{"formula": "oxidation of the Ge–Ge bond in the Ge model cluster GeH2(GeH3)-GeH3 by aqueous H2O2", "case": "oxidation in a single elementary step, 1 molar etchant, 3 more waters included explicitly", "xc": "LC-ωPBE-D3(BJ)/SMD//B3LYP-D4", "remark": "this method missed its lab check", "GTS − G_reactants (separated reactants) for making 2 Ge-O bonds and breaking Ge-Ge and O-O, at 25 °C [kJ mol⁻¹]": 201.9}